Relaxed structures from a DFT study of these cases:
- atomic C on the Al-terminated NiAl(100) surface; 1.5 C atoms/nm²
- subsurface interstitial C under the Al-terminated NiAl(100) surface; 1.5 C atoms/nm²
- inward diffusion of C at the Al-terminated NiAl(100) surface; 1.5 C atoms/nm²
- outward diffusion of C at the Al-terminated NiAl(100) surface; 1.5 C atoms/nm²
- the transition state for diffusion of C into the Al-terminated NiAl(100) surface; 1.5 C atoms/nm²

They can include metastable forms, forms that only their symmetry keeps from distorting, and reference structures, such as a clean host or a free molecule. Many lattices were held, and may come from another functional. Learned potentials proposed many of the starting structures, and made any amorphous part.

A slab (40 Al, 1 C and 32 Ni atoms), relaxed in rev-vdW-DF2 with the first 24 atoms held:
73
Lattice="8.1419 0 0 0 8.1419 0 0 0 25" pbc="T T F"
Al 2.035 0 5.5
Al 6.106 0 5.5
Al 0 2.035 5.5
Al 4.071 2.035 5.5
Al 2.035 4.071 5.5
Al 6.106 4.071 5.5
Al 0 6.106 5.5
Al 4.071 6.106 5.5
Ni 0 0 6.939
Ni 4.071 0 6.939
Ni 2.035 2.035 6.939
Ni 6.106 2.035 6.939
Ni 0 4.071 6.939
Ni 4.071 4.071 6.939
Ni 2.035 6.106 6.939
Ni 6.106 6.106 6.939
Al 2.035 0 8.379
Al 6.106 0 8.379
Al 0 2.035 8.379
Al 4.071 2.035 8.379
Al 2.035 4.071 8.379
Al 6.106 4.071 8.379
Al 0 6.106 8.379
Al 4.071 6.106 8.379
Ni 0 0 9.84
Ni 4.071 0 9.831
Ni 2.033 2.033 9.834
Ni 6.109 2.033 9.833
Ni 0 4.071 9.831
Ni 4.071 4.071 9.849
Ni 2.033 6.109 9.833
Ni 6.109 6.109 9.833
Al 2.024 0 11.267
Al 6.118 0 11.267
Al 0 2.024 11.267
Al 4.071 2.03 11.256
Al 2.03 4.071 11.256
Al 6.112 4.071 11.256
Al 0 6.118 11.267
Al 4.071 6.112 11.256
Ni 4.071 0 12.657
Ni 2.04 2.04 12.691
Ni 6.102 2.04 12.691
Ni 0 4.071 12.657
Ni 4.071 4.071 12.651
Ni 2.04 6.102 12.691
Ni 6.102 6.102 12.691
Ni 0 0 12.759
Al 2.091 0 14.146
Al 6.051 0 14.146
Al 4.071 2.013 14.131
Al 0 2.091 14.146
Al 2.013 4.071 14.131
Al 6.129 4.071 14.132
Al 0 6.051 14.146
Al 4.071 6.129 14.131
Ni 0.001 0 15.369
Ni 4.071 4.071 15.482
Ni 2.07 2.07 15.621
Ni 6.072 2.07 15.623
Ni 2.07 6.073 15.621
Ni 6.073 6.073 15.622
Ni 4.072 0 15.836
Ni 8.141 4.071 15.836
Al 1.942 0 16.993
Al 6.203 0.001 16.993
Al 0.001 1.941 16.993
Al 4.07 2.104 17.025
Al 2.104 4.071 17.024
Al 6.037 4.071 17.025
Al 4.071 6.038 17.025
Al 0.001 6.201 16.994
C 0.001 0 17.58

A slab (40 Al, 1 C and 32 Ni atoms), relaxed in rev-vdW-DF2 with the first 24 atoms held:
73
Lattice="8.1419 0 0 0 8.1419 0 0 0 25" pbc="T T F"
Al 2.035 0 5.5
Al 6.106 0 5.5
Al 0 2.035 5.5
Al 4.071 2.035 5.5
Al 2.035 4.071 5.5
Al 6.106 4.071 5.5
Al 0 6.106 5.5
Al 4.071 6.106 5.5
Ni 0 0 6.939
Ni 4.071 0 6.939
Ni 2.035 2.035 6.939
Ni 6.106 2.035 6.939
Ni 0 4.071 6.939
Ni 4.071 4.071 6.939
Ni 2.035 6.106 6.939
Ni 6.106 6.106 6.939
Al 2.035 0 8.379
Al 6.106 0 8.379
Al 0 2.035 8.379
Al 4.071 2.035 8.379
Al 2.035 4.071 8.379
Al 6.106 4.071 8.379
Al 0 6.106 8.379
Al 4.071 6.106 8.379
Ni 6.109 2.035 9.843
Ni 4.077 4.075 9.83
Ni 8.139 4.078 9.832
Ni 2.029 6.107 9.837
Ni 6.115 6.107 9.843
Ni 4.077 8.137 9.831
Ni 8.139 8.135 9.832
Ni 2.028 2.036 9.867
Al 4.075 2.036 11.241
Al 4.065 6.107 11.241
Al 6.116 0.002 11.26
Al 8.132 2.036 11.259
Al 2.031 4.083 11.264
Al 6.116 4.07 11.258
Al 0.007 6.106 11.275
Al 2.03 8.131 11.264
Ni 1.995 2.035 12.629
Ni 8.132 0 12.72
Ni 6.141 2.036 12.692
Ni 4.089 4.107 12.656
Ni 8.13 4.07 12.719
Ni 2.025 6.107 12.702
Ni 6.121 6.106 12.67
Ni 4.087 8.106 12.658
Al 4.108 2.036 14.002
Al 6.096 4.072 14.15
Al 4.088 6.106 14.109
Al 6.097 8.14 14.149
Al 2.022 0.018 14.196
Al 2.021 4.058 14.19
Al 8.141 6.104 14.18
Al 8.129 2.035 14.258
C 2.189 2.041 14.664
Ni 5.9 2.033 15.643
Ni 2.095 6.108 15.588
Ni 6.124 6.105 15.593
Ni 7.957 4.099 15.741
Ni 4.153 4.243 15.681
Ni 4.155 7.971 15.677
Ni 7.964 8.103 15.733
Ni 1.218 2.03 16.397
Al 3.586 2.034 16.546
Al 1.975 4.162 17.028
Al 1.976 8.046 17.037
Al 8.109 6.103 17.059
Al 5.98 4.154 17.182
Al 4.057 6.108 17.172
Al 5.984 8.055 17.178
Al 7.458 2.035 17.63

A slab (40 Al, 1 C and 32 Ni atoms), relaxed in rev-vdW-DF2 with the first 24 atoms held:
73
Lattice="8.1419 0 0 0 8.1419 0 0 0 25" pbc="T T F"
Al 2.035 0 5.5
Al 6.106 0 5.5
Al 0 2.035 5.5
Al 4.071 2.035 5.5
Al 2.035 4.071 5.5
Al 6.106 4.071 5.5
Al 0 6.106 5.5
Al 4.071 6.106 5.5
Ni 0 0 6.939
Ni 4.071 0 6.939
Ni 2.035 2.035 6.939
Ni 6.106 2.035 6.939
Ni 0 4.071 6.939
Ni 4.071 4.071 6.939
Ni 2.035 6.106 6.939
Ni 6.106 6.106 6.939
Al 2.035 0 8.379
Al 6.106 0 8.379
Al 0 2.035 8.379
Al 4.071 2.035 8.379
Al 2.035 4.071 8.379
Al 6.106 4.071 8.379
Al 0 6.106 8.379
Al 4.071 6.106 8.379
Ni 4.081 0.01 9.827
Ni 2.045 2.025 9.835
Ni 6.115 2.044 9.844
Ni 4.061 4.081 9.835
Ni 8.133 4.062 9.844
Ni 2.025 6.096 9.827
Ni 6.096 6.116 9.835
Ni 0.01 8.132 9.835
Al 6.12 0.013 11.261
Al 0.019 2.016 11.258
Al 4.084 2.049 11.26
Al 2.022 4.058 11.26
Al 6.088 4.089 11.258
Al 4.04 6.137 11.261
Al 8.128 6.093 11.261
Al 2.066 8.111 11.261
Ni 4.106 0.035 12.718
Ni 2.067 1.972 12.678
Ni 6.139 2.067 12.67
Ni 8.109 4.038 12.67
Ni 4.039 4.135 12.679
Ni 2 6.071 12.718
Ni 6.043 6.137 12.679
Ni 0.064 8.11 12.679
Al 6.229 0.017 14.108
Al 0.054 1.981 14.148
Al 4.089 2.157 14.107
Al 2.017 3.948 14.108
Al 6.053 4.123 14.148
Al 8.019 6.086 14.108
Al 4.063 6.114 14.198
Al 2.043 8.134 14.197
Ni 4.35 0.279 15.46
Ni 6.161 2.087 15.537
Ni 8.087 4.015 15.538
Ni 1.753 5.824 15.464
C 3.051 7.123 15.701
Ni 2.091 2.022 15.774
Ni 4.017 4.081 15.775
Ni 6.092 6.158 15.775
Ni 0.011 8.084 15.776
Al 0.003 2.031 17.016
Al 6.104 4.069 17.016
Al 6.124 0.092 17.115
Al 4.165 2.051 17.117
Al 1.941 4.049 17.118
Al 8.12 6.009 17.118
Al 4.015 6.156 17.2
Al 2.087 8.086 17.201

A slab (40 Al, 1 C and 32 Ni atoms), relaxed in rev-vdW-DF2 with the first 24 atoms held:
73
Lattice="8.1419 0 0 0 8.1419 0 0 0 25" pbc="T T F"
Al 2.035 0 5.5
Al 6.106 0 5.5
Al 0 2.035 5.5
Al 4.071 2.035 5.5
Al 2.035 4.071 5.5
Al 6.106 4.071 5.5
Al 0 6.106 5.5
Al 4.071 6.106 5.5
Ni 0 0 6.939
Ni 4.071 0 6.939
Ni 2.035 2.035 6.939
Ni 6.106 2.035 6.939
Ni 0 4.071 6.939
Ni 4.071 4.071 6.939
Ni 2.035 6.106 6.939
Ni 6.106 6.106 6.939
Al 2.035 0 8.379
Al 6.106 0 8.379
Al 0 2.035 8.379
Al 4.071 2.035 8.379
Al 2.035 4.071 8.379
Al 6.106 4.071 8.379
Al 0 6.106 8.379
Al 4.071 6.106 8.379
Ni 0.015 0.015 9.826
Ni 6.125 2.022 9.834
Ni 8.122 4.083 9.834
Ni 2.022 6.125 9.834
Ni 6.09 6.09 9.826
Ni 4.083 8.122 9.834
Ni 2.058 2.057 9.852
Ni 4.048 4.048 9.851
Al 8.111 6.136 11.248
Al 6.136 8.111 11.248
Al 2.062 0.04 11.256
Al 4.106 1.998 11.268
Al 0.04 2.062 11.256
Al 6.063 4.043 11.256
Al 1.998 4.106 11.268
Al 4.043 6.063 11.257
Ni 0.041 0.042 12.685
Ni 6.2 1.965 12.651
Ni 2.058 2.058 12.734
Ni 4.046 4.045 12.735
Ni 8.045 4.14 12.65
Ni 6.064 6.064 12.686
Ni 1.964 6.2 12.651
Ni 4.141 8.045 12.651
C 3.052 3.052 14.089
Al 4.386 1.715 14.192
Al 8.126 2.083 14.161
Al 6.12 4.022 14.161
Al 1.715 4.386 14.191
Al 4.021 6.119 14.161
Al 8.05 6.197 14.182
Al 2.083 8.126 14.161
Al 6.197 8.05 14.183
Ni 2.097 2.095 15.49
Ni 4.007 4.006 15.492
Ni 0.117 0.116 15.674
Ni 5.985 5.986 15.673
Ni 6.234 1.929 15.774
Ni 8.01 4.173 15.773
Ni 1.928 6.233 15.772
Ni 4.174 8.011 15.773
Al 4.107 1.997 17.042
Al 1.997 4.106 17.041
Al 2.113 0.137 17.059
Al 0.14 2.111 17.06
Al 5.965 3.989 17.058
Al 3.988 5.965 17.058
Al 8.051 6.191 17.058
Al 6.191 8.052 17.06

A slab (40 Al, 1 C and 32 Ni atoms), relaxed in rev-vdW-DF2 with the first 24 atoms held:
73
Lattice="8.1419 0 0 0 8.1419 0 0 0 25" pbc="T T F"
Al 2.035 0 5.5
Al 6.106 0 5.5
Al 0 2.035 5.5
Al 4.071 2.035 5.5
Al 2.035 4.071 5.5
Al 6.106 4.071 5.5
Al 0 6.106 5.5
Al 4.071 6.106 5.5
Ni 0 0 6.939
Ni 4.071 0 6.939
Ni 2.035 2.035 6.939
Ni 6.106 2.035 6.939
Ni 0 4.071 6.939
Ni 4.071 4.071 6.939
Ni 2.035 6.106 6.939
Ni 6.106 6.106 6.939
Al 2.035 0 8.379
Al 6.106 0 8.379
Al 0 2.035 8.379
Al 4.071 2.035 8.379
Al 2.035 4.071 8.379
Al 6.106 4.071 8.379
Al 0 6.106 8.379
Al 4.071 6.106 8.379
Ni 2.019 2.019 9.804
Ni 4.087 4.087 9.804
Ni 6.124 6.124 9.832
Ni 8.125 8.125 9.833
Ni 4.051 0.044 9.856
Ni 6.061 2.055 9.857
Ni 0.044 4.051 9.856
Ni 2.056 6.061 9.856
Al 8.076 2.011 11.241
Al 6.171 4.096 11.24
Al 4.096 6.171 11.24
Al 2.012 8.076 11.241
Al 6.084 0.023 11.292
Al 4.047 2.057 11.29
Al 2.057 4.047 11.29
Al 0.023 6.084 11.291
Ni 1.754 1.754 12.738
Ni 6.107 2.064 12.735
Ni 8.139 4.044 12.736
Ni 4.351 4.351 12.737
Ni 2.063 6.107 12.735
Ni 6.153 6.153 12.726
Ni 4.044 8.138 12.736
Ni 8.095 8.094 12.726
C 3.052 3.052 12.794
Al 6.079 0.028 14.206
Al 8.058 1.981 14.249
Al 4.048 2.056 14.232
Al 2.056 4.048 14.232
Al 0.028 6.079 14.207
Al 4.126 6.187 14.25
Al 1.981 8.057 14.248
Al 6.187 4.126 14.25
Ni 3.996 0.088 15.666
Ni 6.015 2.112 15.667
Ni 0.088 3.995 15.666
Ni 2.112 6.014 15.667
Ni 1.915 1.914 15.8
Ni 4.188 4.188 15.804
Ni 6.169 6.169 15.76
Ni 8.081 8.081 15.759
Al 4.007 2.093 17.041
Al 2.093 4.007 17.042
Al 6.042 0.067 17.08
Al 8.037 1.996 17.119
Al 6.21 4.112 17.118
Al 0.066 6.042 17.08
Al 4.112 6.211 17.118
Al 1.996 8.036 17.119

A slab (40 Al, 1 C and 32 Ni atoms), relaxed in rev-vdW-DF2 with the first 24 atoms held:
73
Lattice="8.1419 0 0 0 8.1419 0 0 0 25" pbc="T T F"
Al 2.035 0 5.5
Al 6.106 0 5.5
Al 0 2.035 5.5
Al 4.071 2.035 5.5
Al 2.035 4.071 5.5
Al 6.106 4.071 5.5
Al 0 6.106 5.5
Al 4.071 6.106 5.5
Ni 0 0 6.939
Ni 4.071 0 6.939
Ni 2.035 2.035 6.939
Ni 6.106 2.035 6.939
Ni 0 4.071 6.939
Ni 4.071 4.071 6.939
Ni 2.035 6.106 6.939
Ni 6.106 6.106 6.939
Al 2.035 0 8.379
Al 6.106 0 8.379
Al 0 2.035 8.379
Al 4.071 2.035 8.379
Al 2.035 4.071 8.379
Al 6.106 4.071 8.379
Al 0 6.106 8.379
Al 4.071 6.106 8.379
Ni 4.071 0.058 9.816
Ni 4.071 4.013 9.816
Ni 1.977 6.106 9.816
Ni 6.165 6.107 9.816
Ni 0 0.004 9.875
Ni 2.032 2.035 9.875
Ni 6.11 2.036 9.875
Ni 0 4.067 9.875
Al 4.071 6.106 10.964
Al 2.03 0.005 11.304
Al 6.112 0.005 11.304
Al 0 2.036 11.341
Al 4.071 2.035 11.347
Al 2.03 4.066 11.304
Al 6.112 4.066 11.304
Al 0 6.107 11.347
Ni 2.049 2.035 12.783
Ni 6.094 2.036 12.783
Ni 0 4.084 12.784
Ni 4.071 4.125 12.804
Ni 2.09 6.106 12.805
C 4.071 6.107 12.842
Ni 6.052 6.107 12.804
Ni 0 8.129 12.784
Ni 4.072 8.088 12.803
Al 0.001 2.036 14.239
Al 2.033 0.005 14.291
Al 6.111 0.005 14.291
Al 4.071 2.035 14.261
Al 2.03 4.066 14.291
Al 6.11 4.067 14.29
Al 8.141 6.107 14.261
Al 4.07 6.106 14.718
Ni 0.002 0.006 15.73
Ni 2.032 2.034 15.732
Ni 6.112 2.037 15.73
Ni 8.14 4.068 15.732
Ni 4.074 0.038 15.909
Ni 4.068 4.029 15.906
Ni 1.993 6.105 15.905
Ni 6.145 6.109 15.909
Al 0.001 2.036 17.14
Al 1.992 0.043 17.159
Al 6.154 0.047 17.162
Al 4.072 2.034 17.193
Al 1.989 4.026 17.161
Al 6.149 4.028 17.159
Al -0.001 6.108 17.195
Al 4.068 6.105 17.333

A slab (40 Al, 1 C and 32 Ni atoms), relaxed in rev-vdW-DF2 with the first 24 atoms held:
73
Lattice="8.1419 0 0 0 8.1419 0 0 0 25" pbc="T T F"
Al 2.035 0 5.5
Al 6.106 0 5.5
Al 0 2.035 5.5
Al 4.071 2.035 5.5
Al 2.035 4.071 5.5
Al 6.106 4.071 5.5
Al 0 6.106 5.5
Al 4.071 6.106 5.5
Ni 0 0 6.939
Ni 4.071 0 6.939
Ni 2.035 2.035 6.939
Ni 6.106 2.035 6.939
Ni 0 4.071 6.939
Ni 4.071 4.071 6.939
Ni 2.035 6.106 6.939
Ni 6.106 6.106 6.939
Al 2.035 0 8.379
Al 6.106 0 8.379
Al 0 2.035 8.379
Al 4.071 2.035 8.379
Al 2.035 4.071 8.379
Al 6.106 4.071 8.379
Al 0 6.106 8.379
Al 4.071 6.106 8.379
Ni 2.044 2.041 9.84
Ni 6.108 2.03 9.836
Ni 4.07 4.07 9.821
Ni 8.137 4.069 9.846
Ni 2.035 6.114 9.837
Ni 6.096 6.103 9.832
Ni 0 8.141 9.836
Ni 4.079 8.14 9.845
Al 2.045 4.082 11.248
Al 8.128 6.109 11.249
Al 2.042 0.011 11.262
Al 0.003 2.026 11.262
Al 4.09 2.044 11.27
Al 6.088 4.057 11.252
Al 4.065 6.098 11.269
Al 6.116 8.137 11.273
Ni 6.14 2.043 12.738
Ni 2.055 2.058 12.67
Ni 4.078 4.079 12.73
Ni 8.114 4.075 12.66
Ni 2.007 6.125 12.673
Ni 6.095 6.061 12.704
Ni 4.106 8.139 12.672
Ni 8.139 8.126 12.676
Al 2.077 0.033 14.1
Al 4.113 2.04 14.134
Al 0.073 2.072 14.143
Al 1.976 4.096 14.063
Al 4.044 6.142 14.148
Al 8.084 6.07 14.146
Al 6.124 4.044 14.171
Al 6.113 8.067 14.155
Ni 0.068 0.015 15.506
Ni 4.094 0.034 15.649
Ni 6.277 1.917 15.584
Ni 2.164 2.033 15.585
Ni 1.95 6.205 15.566
Ni 3.731 4.241 15.67
Ni 5.804 5.819 15.895
C 5.544 3.692 16.169
Ni 7.29 3.966 16.845
Al 1.575 4.085 16.769
Al 8.039 6.183 16.944
Al 2.04 0.074 17.023
Al 4.185 2.127 17.014
Al 6.107 8.068 16.96
Al 0.1 1.846 17.092
Al 3.752 6.25 17.23
Al 5.197 4.293 18.152

A slab (40 Al, 1 C and 32 Ni atoms), relaxed in rev-vdW-DF2 with the first 24 atoms held:
73
Lattice="8.1419 0 0 0 8.1419 0 0 0 25" pbc="T T F"
Al 2.035 0 5.5
Al 6.106 0 5.5
Al 0 2.035 5.5
Al 4.071 2.035 5.5
Al 2.035 4.071 5.5
Al 6.106 4.071 5.5
Al 0 6.106 5.5
Al 4.071 6.106 5.5
Ni 0 0 6.939
Ni 4.071 0 6.939
Ni 2.035 2.035 6.939
Ni 6.106 2.035 6.939
Ni 0 4.071 6.939
Ni 4.071 4.071 6.939
Ni 2.035 6.106 6.939
Ni 6.106 6.106 6.939
Al 2.035 0 8.379
Al 6.106 0 8.379
Al 0 2.035 8.379
Al 4.071 2.035 8.379
Al 2.035 4.071 8.379
Al 6.106 4.071 8.379
Al 0 6.106 8.379
Al 4.071 6.106 8.379
Ni 4.076 0.001 9.84
Ni 2.037 2.034 9.838
Ni 6.097 2.036 9.829
Ni 4.065 4.074 9.832
Ni 8.139 4.07 9.831
Ni 2.043 6.105 9.841
Ni 6.106 6.107 9.83
Ni 0.006 8.139 9.841
Al 6.089 4.077 11.249
Al 4.06 2.044 11.269
Al 8.137 2.029 11.252
Al 2.032 4.067 11.266
Al 0.006 6.105 11.258
Al 4.08 6.105 11.271
Al 2.048 8.14 11.268
Al 6.118 8.138 11.259
Ni 0.008 0.003 12.683
Ni 4.114 0.013 12.689
Ni 2.014 2.037 12.69
Ni 6.098 2.038 12.664
Ni 4.053 4.069 12.731
Ni 8.113 4.053 12.66
Ni 2.047 6.094 12.679
Ni 6.126 6.111 12.701
Al 1.971 4.058 14.146
Al 6.087 4.065 14.095
Al 0.039 6.058 14.121
Al 4.11 6.137 14.139
Al 2.089 8.135 14.112
Al 6.131 0.04 14.164
Al 4.055 2.021 14.165
Al 8.084 2.049 14.157
Ni 0.093 8.07 15.496
Ni 1.953 2.012 15.576
Ni 4.019 4.074 15.553
Ni 2.137 6.108 15.582
Ni 6.223 6.097 15.625
Ni 4.159 0.019 15.674
Ni 5.929 2.216 15.848
Ni 7.898 4.016 15.824
C 5.958 4.195 16.208
Al 1.98 4.064 16.936
Al 6.212 0.001 16.968
Al 8.124 1.916 17.002
Al 0.102 6.13 17.009
Al 2.037 8.103 16.971
Al 4.103 6.171 17.1
Al 3.847 1.929 17.177
Al 5.176 3.987 18.051

A slab (40 Al, 1 C and 32 Ni atoms), relaxed in rev-vdW-DF2 with the first 24 atoms held:
73
Lattice="8.1419 0 0 0 8.1419 0 0 0 25" pbc="T T F"
Al 2.035 0 5.5
Al 6.106 0 5.5
Al 0 2.035 5.5
Al 4.071 2.035 5.5
Al 2.035 4.071 5.5
Al 6.106 4.071 5.5
Al 0 6.106 5.5
Al 4.071 6.106 5.5
Ni 0 0 6.939
Ni 4.071 0 6.939
Ni 2.035 2.035 6.939
Ni 6.106 2.035 6.939
Ni 0 4.071 6.939
Ni 4.071 4.071 6.939
Ni 2.035 6.106 6.939
Ni 6.106 6.106 6.939
Al 2.035 0 8.379
Al 6.106 0 8.379
Al 0 2.035 8.379
Al 4.071 2.035 8.379
Al 2.035 4.071 8.379
Al 6.106 4.071 8.379
Al 0 6.106 8.379
Al 4.071 6.106 8.379
Ni 0.005 0 9.843
Ni 2.039 2.044 9.837
Ni 6.1 2.037 9.84
Ni 0 4.078 9.831
Ni 4.064 4.07 9.833
Ni 2.038 6.1 9.849
Ni 6.104 6.098 9.82
Ni 4.077 8.138 9.838
Al 6.108 8.123 11.245
Al 2.049 0.006 11.255
Al 4.064 2.042 11.268
Al 0 2.054 11.25
Al 2.035 4.071 11.284
Al 6.091 4.074 11.259
Al 4.084 6.089 11.272
Al 8.133 6.102 11.267
Ni 8.14 0.03 12.645
Ni 2.017 2.049 12.677
Ni 6.109 2.048 12.663
Ni 8.072 4.065 12.719
Ni 2.041 6.106 12.657
Ni 6.112 6.056 12.728
Ni 4.1 8.141 12.688
Ni 4.116 4.041 12.784
Al 1.973 4.073 14.123
Al 0.019 6.12 14.12
Al 4.092 6.092 14.126
Al 2.045 8.137 14.077
Al 6.129 8.139 14.055
Al 4.123 1.988 14.161
Al 8.075 2.08 14.168
Al 6.11 4.073 14.326
Ni 0.076 0.027 15.512
Ni 2.016 2.003 15.517
Ni 3.933 3.957 15.532
Ni 2.076 6.118 15.548
Ni 4.025 8.08 15.588
Ni 0.046 4.213 15.737
Ni 6.291 6.354 15.766
C 5.498 4.757 16.511
Al 6.142 0.483 16.69
Ni 6.081 2.974 16.702
Al 2.01 0.003 17.009
Al 3.903 1.926 17.044
Al 0.101 2.098 16.983
Al 4.094 6.193 17
Al 2.068 4.111 17.066
Al 0.13 6.248 17.065
Al 4.609 4.085 18.325

A slab (40 Al, 1 C and 32 Ni atoms), relaxed in rev-vdW-DF2 with the first 24 atoms held:
73
Lattice="8.1419 0 0 0 8.1419 0 0 0 25" pbc="T T F"
Al 2.035 0 5.5
Al 6.106 0 5.5
Al 0 2.035 5.5
Al 4.071 2.035 5.5
Al 2.035 4.071 5.5
Al 6.106 4.071 5.5
Al 0 6.106 5.5
Al 4.071 6.106 5.5
Ni 0 0 6.939
Ni 4.071 0 6.939
Ni 2.035 2.035 6.939
Ni 6.106 2.035 6.939
Ni 0 4.071 6.939
Ni 4.071 4.071 6.939
Ni 2.035 6.106 6.939
Ni 6.106 6.106 6.939
Al 2.035 0 8.379
Al 6.106 0 8.379
Al 0 2.035 8.379
Al 4.071 2.035 8.379
Al 2.035 4.071 8.379
Al 6.106 4.071 8.379
Al 0 6.106 8.379
Al 4.071 6.106 8.379
Ni 8.128 0.014 9.826
Ni 2.016 2.025 9.833
Ni 6.083 2.058 9.846
Ni 0.024 4.087 9.835
Ni 2.053 6.089 9.832
Ni 6.117 6.126 9.834
Ni 4.055 8.118 9.835
Ni 4.094 4.049 9.852
Al 6.076 0.039 11.252
Al 4.031 1.994 11.262
Al 8.1 2.066 11.252
Al 2.086 4.043 11.262
Al 6.147 4.111 11.263
Al 0.028 6.141 11.251
Al 4.099 6.056 11.264
Al 2.003 8.114 11.25
Ni 8.088 0.055 12.687
Ni 1.936 1.969 12.655
Ni 6.071 2.069 12.707
Ni 4.128 4.014 12.75
Ni 0.101 4.143 12.651
Ni 2.075 6.068 12.685
Ni 6.175 6.206 12.66
Ni 4.001 8.039 12.655
C 5.135 3.007 14.136
Al 6.048 0.017 14.157
Al 3.756 1.718 14.177
Al 8.133 2.096 14.158
Al 2.029 4.023 14.156
Al 6.425 4.386 14.182
Al 4.119 6.108 14.157
Al 0.09 6.204 14.178
Al 1.938 8.052 14.177
Ni 4.133 3.998 15.474
Ni 6.039 2.128 15.639
Ni 8.013 0.134 15.671
Ni 1.905 1.932 15.733
Ni 2.154 5.983 15.672
Ni 6.209 6.249 15.723
Ni 0.138 4.195 15.761
Ni 3.948 7.995 15.754
Al 6.004 0.114 17.035
Al 3.995 1.984 17.043
Al 8.042 2.139 17.045
Al 0.079 6.207 17.049
Al 1.939 8.059 17.049
Al 2.179 3.993 17.065
Al 6.154 4.158 17.052
Al 4.149 5.958 17.064

A slab (40 Al, 1 C and 32 Ni atoms), relaxed in rev-vdW-DF2 with the first 24 atoms held:
73
Lattice="8.1419 0 0 0 8.1419 0 0 0 25" pbc="T T F"
Al 2.035 0 5.5
Al 6.106 0 5.5
Al 0 2.035 5.5
Al 4.071 2.035 5.5
Al 2.035 4.071 5.5
Al 6.106 4.071 5.5
Al 0 6.106 5.5
Al 4.071 6.106 5.5
Ni 0 0 6.939
Ni 4.071 0 6.939
Ni 2.035 2.035 6.939
Ni 6.106 2.035 6.939
Ni 0 4.071 6.939
Ni 4.071 4.071 6.939
Ni 2.035 6.106 6.939
Ni 6.106 6.106 6.939
Al 2.035 0 8.379
Al 6.106 0 8.379
Al 0 2.035 8.379
Al 4.071 2.035 8.379
Al 2.035 4.071 8.379
Al 6.106 4.071 8.379
Al 0 6.106 8.379
Al 4.071 6.106 8.379
Ni 8.139 0.007 9.837
Ni 2.012 2.021 9.837
Ni 0.023 4.087 9.839
Ni 4.085 4.06 9.831
Ni 2.043 6.105 9.842
Ni 6.125 6.12 9.836
Ni 4.049 8.126 9.833
Ni 6.091 2.043 9.864
Al 6.091 0.015 11.249
Al 4.019 2.006 11.249
Al 2.075 4.054 11.245
Al 6.145 4.099 11.242
Al 4.09 6.078 11.245
Al 8.116 2.052 11.268
Al 0.018 6.136 11.27
Al 2.005 8.132 11.279
Ni 6.025 2.037 12.624
Ni 8.08 0.053 12.748
Ni 1.956 2.008 12.697
Ni 4.108 4.049 12.659
Ni 0.13 4.118 12.68
Ni 2.08 6.085 12.681
Ni 6.128 6.186 12.671
Ni 4.042 8.049 12.677
Al 6.285 4.211 14.012
Al 3.93 1.819 14.123
Al 2.144 4.058 14.145
Al 0.06 6.15 14.14
Al 8.002 2.088 14.214
Al 4.11 6.049 14.165
Al 2.009 8.092 14.167
Al 6.043 0.028 14.263
C 5.826 2.363 14.594
Ni 4.345 3.763 15.453
Ni 1.95 2.024 15.56
Ni 0.25 4.199 15.641
Ni 6.198 5.976 15.628
Ni 2.067 6.124 15.622
Ni 8.105 8.117 15.639
Ni 4.026 7.921 15.802
Ni 5.974 1.557 16.342
Al 6.299 3.883 16.843
Al 0.05 2.029 17.008
Al 2.203 4.033 17.01
Al 4.113 5.801 16.97
Al 0.11 6.075 17.113
Al 1.97 8.082 17.07
Al 3.833 1.897 17.167
Al 6.095 7.659 17.352
